Calculated properties

- chalcopyrite ZnGeP2 (space group I-42d), W substituting for Ge, 1 in 10: rVV10 (remark: doubtful: it includes the strain energy of another functional's geometry) substitutional energy 1.70 eV
- YPdAs (space group P31m), substitutional Al on the As site (next to 3 Pd and 6 Y), 1 in 9: r2SCAN+D3(BJ) (remark: doubtful) substitutional energy 2.45 eV